First-principles data

rock salt PbSe (001), 18.3 Å thick film
functional: DFT-PBEsol
mean distance to the nearest neighbour: 2.910 Å
distance between the film's outermost nuclei: 15.15 Å
shortest distance between two atoms: 2.865 Å

ZrN (10-10) in P63/mmc, 11.0 Å thick film
functional: DFT-PBEsol
density of states within about 0.2 eV of the Fermi level: 0.394 states/eV per atom